Computed values

| compound | case | functional | remark | result |
|---|---|---|---|---|
| hydroxylated m-HfO₂(-111) surface (OH coverage: 2.3 nm⁻² terminal, 2.3 nm⁻² bridging) | band of the Hf-O stretch of OH bonded to Hf (one mode per cell) at the reacting site before the step O-H* + O-MoO2Cl* → (O)2MoO2* + HCl (earlier: MoO2Cl2 binds at O-H and loses Cl as HCl), cell area 1.3 nm² | PBEsol | such values missed their lab check in r2SCAN+rVV10; other bonds also changed, which the equation doesn't show | harmonic vibrational frequency 516 cm^-1 |
| OH-terminated α-cristobalite SiO₂(101) with 4.9 OH nm⁻² as single silanols | reaction O-WF5* + MeOH → O-WF4(OMe)* + HF (co-reactant's ligand exchange; following O-H* + WF6 → O-WF5* + HF; the grafted W is bonded to one O of the surface), 1.63 nm² supercell | r²SCAN+rVV10 | this method missed its lab check on barriers | activation energy Ea measured from the adsorbed state 0.85 eV; barrier height measured from the separated reactants 0.01 eV; reverse barrier from the adsorbed products 0.71 eV |